{"compound": "CuI/θ-CuAl2(001) (Al termination, C2H5 precoverage 6.2 nm⁻²)", "system": "1.46 nm² cell", "method": "r2SCAN+rVV10//rev-vdW-DF2", "remark": "the same calculation in rev-vdW-DF2 missed its lab check on clean surfaces; the surface itself rearranges; the layer rearranges into a higher form than its reference, and a lower one may exist; the layer has a lower arrangement that the search missed", "E_ads (negative if bound) [eV]": -2.97, "E_ads − E_ads(clean surface), positive if weaker [eV]": 0.54}
{"compound": "silicon-I", "system": "native Si interstitial complexed with an Au substitutional, net spin 0 μB at charge +1 and 1 μB at charge 0", "method": "HSE", "remark": "it has rearranged away from the named sites; one charge is never the lowest (negative U); one vibration describes it poorly; such values missed their lab check", "HR factor, q = +1, starting at the q = 0 geometry": 20, "effective phonon energy ħΩ in charge state +1, along the +1/0 configuration coordinate [meV]": 6, "effective phonon energy ħΩ in charge state 0, along the +1/0 configuration coordinate [meV]": 8}
{"compound": "sinoite (disilicon dinitride oxide)", "system": "N on the O site complexed with F at the O position, charge +1, spin 1/2, about Cs symmetry, nucleus: N with 3 Si at 1.72 to 1.73 Å, 2.76 Å from the atom with the most spin, mean of 2 alike", "method": "HSE", "¹⁴N HFC principal value Aii (lowest in magnitude) [MHz]": 0.06, "intermediate-magnitude principal value of the ¹⁴N hyperfine tensor [MHz]": 0.19, "¹⁴N HFC tensor principal value of greatest magnitude [MHz]": 5.94, "core-polarization contribution to the ¹⁴N isotropic hyperfine coupling constant [MHz]": -1.76}
{"compound": "adsorbate-free Ta (110) facet", "system": "surface Ta atom (bonded to 9 Ta, and to N of the adsorbate; 0.1 Å above the adsorbate-free surface's top heavy atom; one of 2 alike) beside adsorbed atomic N, coverage 0.81 per nm²", "method": "r2SCAN ΔSCF on r2SCAN+rVV10 geometries", "Ta 4f7/2 binding energy (referenced to the Fermi level, calibrated to one measured line) [eV]": 22.08, "Ta 4f7/2 BE shift from the substrate signal [eV]": 0.52, "initial-state contribution to the substrate-referenced tantalum 4f7/2 binding-energy shift [eV]": 0.58, "final-state component of the Ta 4f7/2 CLS (referenced to the substrate line) [eV]": -0.06}
{"compound": "amorphous phase of In-Ga-Zn-O with 3:1:1 cation stoichiometry", "system": "In atom (bonded to 6 O; 3.53 Å from the defect) at an O vacancy (charge 0; the missing O was bonded to 1 In and 2 Ga; nearest metals In at 1.5 Å, Ga at 1.6 Å, Ga at 2.4 Å, Zn at 2.7 Å and In at 3.4 Å)", "method": "LAK on r2SCAN geometries", "remark": "such values missed their lab check, which had only other elements; a learned potential made the glass", "quadrupole coupling constant C_Q of ¹¹⁵In [MHz]": -231}
{"compound": "rutile germanium dioxide", "space_group": "P4_2/mnm", "system": "missing O atom complexed with As at the Ge position, charge 0, spin 1/2, about Cs symmetry, nucleus: O with 3 Ge at 1.86 to 1.96 Å, 1.96 Å from the atom with the most spin, mean of 2 alike", "method": "DD-PBE0 on HSE06 geometries", "remark": "this charge is never the stable one", "isotropic part of the ¹⁷O hyperfine tensor [MHz]": -86.8, "axial component of the ¹⁷O hyperfine tensor, (A∥ − A_iso)/2 [MHz]": -8.68, "¹⁷O quadrupolar coupling constant CQ [MHz]": 7.82, "N↑ − N↓ in the atom's Voronoi cell [electrons]": 0.062}
{"compound": "a 2-atom Fe cluster on monolayer MoTe2", "system": "lowest form found, unreacted with the surface", "method": "HSE06+D3(BJ)//r2SCAN+rVV10", "remark": "the same calculation in r2SCAN+rVV10 missed its lab check; an atom lies within the surface; rests on an intact structure that is metastable against reacting with the surface", "Eb = (E_slab + n E_atom − E_cluster/slab)/n [eV]": 1.72}
{"compound": "diffusion of the interstitial C along the coincidence interface of Si-terminated CoSi2(111) with Si-terminated 3C-SiC(111)", "system": "matched at 9:13 surface cells, rotated by 13.9°, SiC strained by 1.5% and 1.5%", "method": "GGA-PBEsol", "remark": "the same calculation in r2SCAN missed its lab check; an idealized interface", "[-101] migration barrier [eV]": 2.85, "[1-21] migration barrier [eV]": 2.85}
{"compound": "bixbyite indium oxide", "system": "native O interstitial complexed with Ga at the In position, charge +1, C1 symmetry, local vibrational mode: the only one, mainly a stretch of O-O", "method": "r²SCAN", "KE(defect O)/KE(mode)": 0.51, "fraction of the mode's kinetic energy on one O atom 1.35 Å from the defect O atom": 0.48, "vibration angle of the defect's O atom from a ⟨110⟩ direction [degrees]": 15}
{"compound": "gaseous NbO(OMe)3", "system": "name: trimethoxooxoniobium", "method": "binary-encounter-Bethe (BEB) theory on G0W0 levels//ωB97X-D3(BJ)", "remark": "not checked against measurements", "total electron ionization cross section at 100 eV [Å²]": 20.4, "total electron ionization cross section at 200 eV [Å²]": 17.0, "total electron ionization cross section at 500 eV [Å²]": 10.3, "total electron ionization cross section at 1000 eV [Å²]": 6.33}
{"compound": "AlN with dual cation substitution by Be (12.5%) and Ti (12.5%) in the layered-hexagonal (h-BN-type) phase, layers held planar", "system": "stress-free, one quasi-random Al36Be6Ti6N48 cell", "method": "HSE06 on r2SCAN+rVV10 geometries", "remark": "this method missed its lab check", "calculated E_gap (counting any defect levels) [eV]": 2.08}
{"compound": "reconstructed a-SiO2 surface with OH, further modified with 1.4 HCl per nm²", "system": "recoil ejection of SiCl(OH) from the surface, kick along the outward normal to the group SiCl(OH) as a whole, which has 2 Si-O bonds to the surface and whose Si lies 2.65 Å below the highest atom, 1.45 nm² cell at 0 K", "method": "r2SCAN molecular dynamics", "remark": "not checked against measurements; may be off, as the trajectory didn't conserve energy well; a learned potential made the glass", "estimated outward kinetic energy Ek retained by SiClO(OH) after ejection by a recoil of 17.84 eV [eV]": 0.14}
{"compound": "amorphous InGaZnO4 with a surface OH density of 6.9 nm⁻²", "system": "loss peak (mostly the symmetric C-H stretch of CH3 bonded to C) in the infrared difference spectrum (after less before, reacting groups only, field normal to the surface, 20 cm-1 line width) of the step O-SiH2(NHtBu)* + H2O → O-SiH2(OH)* + tBuNH2 (earlier: SiH2(NHtBu)2 binds at O-H and loses NHtBu as tBuNH2), 1.2 nm² cell", "method": "r2SCAN+rVV10", "remark": "not checked against measurements; one small patch, and a learned potential made the glass; the product may have lower forms", "integrated IR intensity of a single line as high as the loss peak, per cell [km/mol]": 8.6}
{"compound": "t-phase ZrO2 (P42/nmc) doped with 6.25% Nb (cation-site basis) and 3.12% N (anion-site basis)", "system": "stress-free, one quasi-random Zr30Nb2O62N2 cell", "method": "r2SCAN+rVV10", "remark": "this method missed its lab check", "energy relative to the polar o-phase (Pca2_1) [meV per formula unit]": 22.0}
{"compound": "Si-N bond scission by aqueous H3PO4 in Si(NH2)3-NH2 (a model cluster for Si3N4)", "system": "1 further explicit water, etchant at 1 mol/L, associative path", "method": "DLPNO-CCSD(T)/CBS//B3LYP-D4 plus ωB97M-V/SMD solvation", "remark": "this method missed its lab check", "Gibbs free energy of the reactant complex relative to the separated reactants at 25 °C [kJ/mol]": -21.5, "Gibbs free energy of the first transition state (Si-O bond formation and H transfer) relative to the separated reactants at 25 °C [kJ/mol]": -0.5, "ΔG of the adduct intermediate with respect to the separate reactants at 25 °C [kJ/mol]": -90.0, "G_rel(TS2) at 25 °C (Si–N bond rupture, isolated reactants = 0) [kJ/mol]": -48.9, "Gibbs free energy of the product complex relative to the separated reactants at 25 °C [kJ/mol]": -125.0}
{"compound": "CoCp(CO)2 adsorbed on chlorinated rutile TiO2(110), with 2.6 terminal Cl and 2.6 bridging Cl per nm²", "system": "coverage 0.87 per nm², intact", "method": "r2SCAN+rVV10", "net charge of the adsorbed species by Bader partitioning [e]": 0.08, "vacuum level shift upon adsorption [eV]": -0.98}